Computed values

rev-vdW-DF2 run on bare Cu2O(111), ordered monolayer of the carboxylic acid C13H23F3O2 (R-COOH → RCOO* + H*, R = 12,12,12-trifluorododecyl, H* on a surface anion), 3.23 molecules per nm², 1 per cell (remark: this kind of calculation missed its lab check; such tilts were far too large; a non-stoichiometric surface may be more stable; protons moved, so the layer isn't quite the equation's product; includes a rearrangement of the surface) finished: chain tilt with respect to the substrate normal = 53 °
PBEsol run on Sc/Ta co-substituted Pca2₁ HfO2 (Sc on 12.5% of cation sites, Ta on 12.5% of cation sites), zero stress, single Hf24Sc4Ta4O64 SQS, homogeneous polarization switching via Pbcm, O ions crossing the cation planes (remark: not checked against measurements) finished: energy barrier to polarisation reversal, ΔE_b = 156.0 meV per formula unit, ΔE(reversed − initial), same dopant site occupancy = 0.8 meV per formula unit, half the switched polarization along c = 68.1 μC/cm2
r2SCAN run on copper (Cu) in Fm-3m, cubic, La_Cu at the (111) intrinsic stacking fault (remark: this method missed its lab check) finished: Δγ per 1% of sites (dilute random solution estimate) = -9.7 mJ/m²
ωB97M-V//ωB97X-D3(BJ) run on gas-phase ion-pair formation e⁻ + ZnMeI → ZnMe⁺ + I⁻ + e⁻ (remark: not checked against measurements) finished: thermodynamic threshold energy at 0 K = 7.75 eV